Computed values

TiTaRu4AlSi (P4/mmm) (temperature: 300) was studied in r2SCAN, where its share of the heat-carrying phonons' scattering that is by four-phonon collisions at 300 K by the Boltzmann equation in r2SCAN equals 3.5 % and its free path beyond which half of the heat is carried at 300 K by the Boltzmann equation in r2SCAN equals 40.0 nm.

Within r2SCAN, a (103)-oriented surface of MgPdAs (I4/mmm) is found to have a surface energy of 0.3 J/m2.

Mg4CdSb10 (I41) (temperature: 600, bands: hse06, carriers: holes, doping: 19) was studied in AMSET without the carriers' screening of phonons (r2SCAN's bands fitted to HSE06's, with spin-orbit coupling), where its Seebeck coefficient with 10¹⁹ holes per cm³ at 600 K by AMSET equals 440 μV/K.

Within r2SCAN, BaTeO3 (R3m) is found to have an energy of formation of -2.0 eV/atom.

Within Boltzmann equation in r2SCAN, AgZn2BO4 (I-42m) is found to have a share of the lattice thermal conductivity that is tunnelling between modes at 300 K by the Boltzmann equation in r2SCAN of 3.16 %, a ratio of the best direction's lattice thermal conductivity to the worst's at 300 K by the Boltzmann equation in r2SCAN of 1.37, a lattice thermal conductivity in its worst direction at 300 K by the Boltzmann equation in r2SCAN of 5.29 W/(m K), a mean width of the phonons, as a share of their frequency, at 300 K by the Boltzmann equation in r2SCAN of 2.00 % and a mean lattice thermal conductivity at 300 K by the Boltzmann equation in r2SCAN of 6.59 W/(m K).

CsGaSi7Te12 (P1) was studied in PBEsol, where its bulk modulus equals 6 GPa.

Within r2SCAN, a (11-21)-oriented surface of LuMn3B2 (P6/mmm) is found to have a surface energy of 2.2 J/m2.

Within r2SCAN, Cs4Mg3F10 (Cmce) is found to have a density of 4.34 g/cm³ and a cohesive energy of 4.42 eV/atom.

SrBiSb (Cmmm) was studied in r2SCAN+rVV10, where its net moment equals 0.0 μB/atom.

MnZnP7 (P1) was studied in r2SCAN, where its volume equals 16 Å³/atom.

Within r2SCAN, Cd2ZnI6 (P21/c) is found to have an energy of formation of -0.7 eV/atom.

Si2O3Se (Ima2) was studied in r2SCAN+rVV10, where its density equals 2.76 g/cm³, its energy above competing phases equals 70 meV/atom and its cohesive energy equals 5.83 eV/atom.

Within r2SCAN, TaIrAl (Cmcm) is found to have an energy of formation of -0.7 eV/atom.

Within HSE06, CsRb4GeAs3 (Pnma) is found to have a computed least direct gap of 0.98 eV, a density of 3.71 g/cm³ and an energy above competing phases of -14 meV/atom.

Within Boltzmann equation in r2SCAN+U, AlCr(BO3)2 (R-3) (temperature: 300, grain: 20) is found to have a mean width of the phonons, as a share of their frequency, at 300 K by the Boltzmann equation in r2SCAN+U of 0.56 % and a share of the lattice thermal conductivity that is tunnelling between modes at 300 K by the Boltzmann equation in r2SCAN+U of 0.78 %.

Within Boltzmann equation in the hybrid HSE06, wurtzite-derived MgGeN2 (temperature: 300) is found to have a mean lattice thermal conductivity at 300 K by the Boltzmann equation in HSE06 of 67.47 W/(m K), a lattice thermal conductivity in HSE06 at 300 K in the worst direction of 65.1 W/(m K), a ratio of the best direction's lattice thermal conductivity to the worst's at 300 K by the Boltzmann equation in HSE06 of 1.09, a mean width of the phonons, as a share of their frequency, at 300 K by the Boltzmann equation in HSE06 of 0.41 % and a share of the lattice thermal conductivity that is tunnelling between modes at 300 K by the Boltzmann equation in HSE06 of 0.36 %.

Ga2MoO6 (P42/mnm) was studied in r2SCAN, where its static permittivity equals 49.

CaAlB3O7 (Cmme) was studied in r2SCAN, where its net moment equals 0.0 μB/atom.

AlNb2O6 (P42/mnm) was studied in r2SCAN, where its net moment equals 0.0 μB/atom.

Within PBEsol, a (0001)-oriented surface of MgAl3 (R-3m) is found to have a surface energy of 0.8 J/m2.

Zr2BeB3 (P-6m2) (spin-orbit: if heavy) was studied in r2SCAN, where its resistivity at 300 K of a square wire 8 nm wide in r2SCAN, with any correction for spin-orbit coupling equals 20.8 μΩ cm.

OsIr3Al4 (P4/mmm) was studied in r2SCAN, where its bulk modulus equals 254 GPa.

Within r2SCAN's bands fitted to HSE06's (with spin-orbit coupling), Cs2NiTe2 (Cmmm) (temperature: 600, bands: hse06, doping: 21) is found to have a band gap of the bands used, in HSE06 with spin-orbit coupling, negative for an overlap of 1.40 eV.

Within HSE06, NaCaTa2O4F (P-6c2) is found to have a computed least direct gap of 2.48 eV.